Simulation summary

| Compound | Symmetry | Functional | Remark | Magnetic moment per atom [μ_B/atom] |
|---|---|---|---|---|
| aluminum monotelluride | #160 | HSE06+D3 | - | 0.0 |
| FeHfCl6 | P-31c | r²SCAN+U+rVV10 | the magnetic order is undecided | 0.0 |